At the HSE06 on r²SCAN geometries level, an O atom (bonded to 2 In, 1 Ga and 1 Zn; 3.09 Å from the defect) at an O vacancy holding one H (charge +1; as H on metal; the missing O was bonded to 2 In and 1 Ga; nearest metals Ga at 1.8 Å, In at 2.3 Å, In at 2.7 Å, Zn at 3.2 Å and In at 3.5 Å) in amorphous InGaZnO4 of low density (4.75 g/cm³) (remark: such values missed their lab check; a learned potential made the glass) shows a quadrupole coupling C_Q of ¹⁷O of -2.33 MHz.